Calculated properties

compound & space group & functional & calculated least direct gap [eV] & calculated band gap with spin-orbit coupling [eV] \\
\hline
C$_7$H$_{14}$Ag$_2$N$_4$S$_2$ & P$\bar{1}$, triclinic & HSE06 & 4.43 & 4.23 \\
BiMn2PaO8 & I-4m2 & r²SCAN+U & 0.99 & 0.88 \\
NaFeCmWO$_6$ & P2$_1$, monoclinic & HSE06 & 2.40 & 2.32 \\
C$_{16}$H$_{12}$ClNOS & P$\bar{1}$, triclinic & HSE06 & 3.80 & 3.80 \\